First-principles data

Crystal	Symmetry	System	Functional	Remark	Result
Cd$_{2}$HgS$_{2}$Te	I$\bar{4}$m2	(100) face, slab thickness = 10.8 Å	LDA	doubtful: it includes the strain energy of another functional's geometry	specific surface energy 0.4 J/m2
Ba$_{2}$Cu$_{4}$SnGe$_{3}$	C222	substitutional antimony impurity at the germanium site (SbGe) (4-fold site), substituted fraction x = 1/9	r²SCAN+SOC	doubtful: it includes the strain energy of another functional's geometry	ΔE$_{sub}$ -0.4 eV
Zr$_{2}$NbIn	P4/mmm	(110) face, slab thickness = 7.5 Å	HSE12s+SOC	-	calculated E$_{gap}$ 0.0 eV
KBa2O6I	R-3	neutral K-on-Ba antisite, 30-atom cell	SCAN0	-	calculated max. energy gap near E$_{F}$ 4.456 eV; calculated ε(lowest unoccupied) − ε(highest occupied) 0.740 eV; net spin magnetisation per cell 1 μB; largest single-site spin moment (m$_{max}$) 0.220 μB
Hf2ZrIrAu2Al3	Amm2	-	HSE06	doubtful: it includes the strain energy of another functional's geometry	ΔE$_{f}$ -0.9 eV/atom
SrLa$_{3}$Li$_{2}$	P4/mmm	-	r2SCAN	-	mean density of states in a window of roughly ±0.4 eV centred on E$_{F}$ 1.476 states/eV per atom
ScInAlN$_{3}$	P3m1	neutral nitrogen-site vacancy (VN) (next to 3 In and 1 Sc), 48-atom supercell	PBEsol	doubtful: the moment doesn't fit the electron count, so bands are partly filled on this k-mesh	net spin magnetisation per cell 0.778 μB; largest single-site spin moment (m$_{max}$) 0.070 μB
NaAu$_{3}$ZrTe$_{4}$	P$\bar{4}$3m	neutral zirconium-on-sodium antisite defect (ZrNa), 36-atom cell, μ$_{i}$ = μ$_{i}$(pure element)	AM05	doubtful: it includes the strain energy of another functional's geometry	formation energy E$_{f}$ 2.9 eV
VMn$_{3}$Te$_{8}$	-	substitutional gallium impurity at the manganese site (Ga$_{Mn}$) in a sheet, substituted fraction x = 1/9	r2SCAN	-	ΔE$_{sub}$ 1.0 eV
ZrTi$_{2}$N	Cmmm	substitutional tin impurity at the titanium site (SnTi), substituted fraction x = 1/18	HSE06	-	ΔE$_{sub}$ 2.2 eV
LiNbSe$_{3}$	R$\bar{3}$	-	OFR2	doubtful: it includes the strain energy of another functional's geometry	ΔE$_{f}$ -0.9 eV/atom
SrCa$_{3}$Mg	Pm$\bar{3}$m	-	HSE06	-	mean density of states in a window of roughly ±0.4 eV centred on E$_{F}$ 0.843 states/eV per atom
Ag$_{3}$GeS$_{4}$	Pmn2$_{1}$	(110) face, slab thickness = 10.2 Å	HSE06	doubtful: it includes the strain energy of another functional's geometry	specific surface energy 0.1 J/m2
CaLaSi$_{2}$	-	(001) slab, about 13 Å thick, orientation given in the ordered crystal's axes, with germanium in place of the outermost silicon	PBEsol	-	electron work function 3.8 eV
Y$_{2}$CN$_{2}$O$_{2}$	P$\bar{3}$m1	(11$\bar{2}$0) face, slab thickness = 3.7 Å	r2SCAN	-	specific surface energy 1.0 J/m2
Mn$_{6}$GeSn	Pm$\bar{3}$	-	r²SCAN+rVV10	-	magnetic moment per atom 2.8 μ_B/atom
NbO	Pm-3m	-	r2SCAN	-	mean density of states in a window of roughly ±0.4 eV centred on E$_{F}$ 0.371 states/eV per atom
Cu$_{2}$RhSe$_{4}$	P2/m	neutral selenium-site vacancy (VSe) (next to 2 Cu and 2 Rh), 28-atom cell, μ$_{i}$ = μ$_{i}$(pure element)	HSE06	doubtful: it includes the strain energy of another functional's geometry	formation energy E$_{f}$ 1.5 eV
Ba2MgAl2As4	C2/m	(010) surface, 8.1 Å film	HSE12	-	E$_{vac}$ − E$_{VBM}$ 3.8 eV
W2MoVTe8	P3m1	-	rVV10	doubtful: the moment doesn't fit the electron count, so bands are partly filled on this k-mesh	largest single-site spin moment (m$_{max}$) 1.024 μB
MgBe$_{2}$N$_{2}$	P$\bar{3}$m1	neutral magnesium-site vacancy (VMg), 45-atom cell, μ$_{i}$ = μ$_{i}$(pure element)	PBEsol+D3(BJ)	doubtful: it includes the strain energy of another functional's geometry	formation energy E$_{f}$ 5.7 eV
In$_{2}$Ga$_{3}$Al$_{3}$Sb$_{8}$	P1	-	r2SCAN	-	calculated max. energy gap near E$_{F}$ 0.467 eV; calculated ε(lowest unoccupied) − ε(highest occupied) 0.467 eV
Pt$_{3}$Ag$_{2}$	R$\bar{3}$m	(10$\bar{1}$1) face, slab thickness = 7.2 Å	r²SCAN+SOC	doubtful: it includes the strain energy of another functional's geometry	specific surface energy 1.7 J/m2
Ga$_{3}$AlAs$_{4}$	P3m1	(11$\bar{2}$0) face, slab thickness = 8.0 Å	r2SCAN	-	E$_{vac}$ − E$_{VBM}$ 5.5 eV